ordered ReS0.5Se1.5 (No. 2), P replacing Se (site 2 of 3), sublattice concentration 1/18 | MS-B86bl | total spin moment ms of the cell 0.998 Bohr magnetons | largest on-site spin moment 0.264 Bohr magnetons
SrRuSn3 (I4mm), Ga substituting for Sn (6-fold site), 1 in 15 | r²SCAN+rVV10+SOC (remark: doubtful: the cells may differ in a second way, such as a distortion that only some of them made, so their differences needn't come from the stated change) | density of states within about 0.4 eV of the Fermi energy 0.545 states/eV per atom
PtHfSr (No. 129), Zr replacing Hf, sublattice concentration 1/8 | r²SCAN-L | density of states within about 0.4 eV of the Fermi energy 0.904 states/eV per atom
Cu7Si (No. 225), As replacing Si, sublattice concentration 1/4 | r²SCAN | substitutional energy 0.7 eV
hexagonal Pd2Ge (P-62m), Ag substituting for Pd (11-fold site), 16.7% Ag | r²SCAN | density of states within about 0.4 eV of the Fermi energy 0.197 states/eV per atom
ordered In0.5Ga0.5S (No. 8), atomically thin sheet, 1L | HSE06+D3 (remark: doubtful) | EA 3.3 eV
MnY2AsO8(100) surface (No. 119), 10.6 Å thick | r²SCAN | ionization energy 6.4 eV
GeS, neutral S vacancy in a sheet, 32-atom cell | r²SCAN | z_max − z_min of the atomic positions 1.371 angstrom | mean outward displacement of first-shell atoms from the defect site -0.306 angstrom | maximum atomic displacement in the host lattice 0.315 angstrom
Pd8CoMn2 (No. 12) | PBEsol+DMFT | maximum long-time d-shell magnetic moment in the paramagnetic phase 4.028 Bohr magnetons | maximum equal-time d-shell moment 4.115 Bohr magnetons
ordered MgGe0.5Si0.5As2 (No. 82) | MS1 | ΔHf -0.3 eV/atom
Au5Ta(110) surface (No. 123), 6.2 Å thick | LDA | density of states within about 0.2 eV of the Fermi energy 0.573 states/eV per atom
Cu3InO6 (Cmmm) | PBEsol+DMFT | maximum long-time d-shell magnetic moment in the paramagnetic phase 0.440 Bohr magnetons | maximum equal-time d-shell moment 1.025 Bohr magnetons
UO3 (No. 19), P replacing O (site 1 of 3), sublattice concentration 1/24 | r²SCAN (remark: doubtful: it includes the strain energy of another functional's geometry) | substitutional energy 5.1 eV
In6P5As(100) surface (No. 5), 18.8 Å thick | HSE06 | EA 4.0 eV
hexagonal close-packed Sn(0001) surface, 10.7 Å thick | r²SCAN | density of states within about 0.2 eV of the Fermi energy 0.517 states/eV per atom
AlCuCoIr (No. 216) | HSE06 (remark: doubtful: it includes the strain energy of another functional's geometry) | ΔHf -0.4 eV/atom